Computed values

With r2SCAN meta-GGA, we obtain for Sc₃Ni₂CuAl₃ [P-62m] a states at the Fermi level of 0.58 per eV per atom.

With r2SCAN meta-GGA, we obtain for Nb₃MnFe₈ [R3m] a states at the Fermi level of 0.73 per eV per atom.